Computed values

DFT-PBEsol gives ZrV2IrSi4 [Pm] an avg. 1NN shell distance (V site) of 2.805 Å.
DFT-PBE predicts that V₅O₁₂ [C2] has an avg. 1NN shell distance (V site) of 1.890 Å.
DFT-PBEsol gives V3Co3SnGeSi2 [Pm] an avg. 1NN shell distance (V site) of 2.642 Å.